Calculated properties

Q: What does DFT-r2SCAN give for V12O29 in C2/m?
A: The net magnetic moment μ is 0.05 μB/atom.

Q: What does r²SCAN with HSE06 band edges give for As on Si's site in Be2GeSiP4 in I-4?
A: The emission FWHM at room temperature for hole capture in charge state 0 is 0.25 eV.

Q: What does r²SCAN with HSE06 band edges give for O-site F in Ba2CaPd3O6 in Fmmm (Wyckoff site 32p, x = 0.19, y = 0.12, z = 0.4, growth conditions that most favour this defect) (remark: further charges may be stable)?
A: The defect formation energy of the +1 charge state for EF at the valence band edge is 0.63 eV, the defect formation energy of the 0 charge state for EF at the valence band edge is 2.01 eV and the defect formation energy of the -1 charge state for EF at the valence band edge is 3.75 eV.

Task: estimate the DFT-r2SCAN result for the LaAu2In2(001) surface in I4/mmm (outermost layer a half-occupied layer of Au, subsurface La).
Answer: work function φ 3.57 eV

Task: estimate the DFT-r2SCAN result for the Ca3Cu4Al2(001) surface in C2/m (outermost layer Ca, subsurface Cu).
Answer: Δz of surface Ca (positive away from the slab center) 0.12 Å

Task: estimate the r²SCAN+U result for a configurationally random alloy of LaV0.5Cr0.5O3 in P2_1/c.
Answer: formation energy from the elements -3.23 eV/atom

Task: estimate the r²SCAN+U result for the (131) surface of Ca5VO6 in C2/m (ending in Ca5VO6 over Ca5VO6).
Answer: m_loc of the uppermost V sites 2.22 μ_B

Q: What does r²SCAN with HSE06 band edges give for As vacancy in Cd2Si2AsP3 in C2?
A: The (+3/+2) charge transition level above the VBM is 0.18 eV, the (+3/+2) charge transition level below the CBM is 1.73 eV, the (+2/+1) charge transition level above the VBM is 0.22 eV, the (+2/+1) charge transition level below the CBM is 1.69 eV, the (+1/0) charge transition level above the VBM is 0.68 eV and the (+1/0) charge transition level below the CBM is 1.23 eV.